Simulation summary

optB88-vdW predicts that O at the F position (OF) (next to 3 Ca, 6 F and 1 Pb) in PbCa3F8 (space group Cmmm, #65) (substituted fraction x = 1/16) has a total spin moment per cell of 1 μB and a maximum site-projected spin moment of 0.527 μB. GGA-PBEsol predicts that a neutral vacancy on the P sublattice (VP) (site 1 of 5) in Al2GaIn2P5 (space group Cm, #8) (supercell size: 30 atoms) (remark: doubtful: the moment doesn't fit the electron count, so bands are partly filled on this k-mesh) has a total spin moment per cell of 0.507 μB and a maximum site-projected spin moment of 0.056 μB.